First-principles data

U$_{3}$PbO$_{8}$ (space group P$\bar{1}$) / r²SCAN+U / volume magnetization μ$_{0M}$ 0.28 T
SnZnTb (space group P6$_{3}$/mmc) / r²SCAN / cell volume per atom 23.1 Å3/atom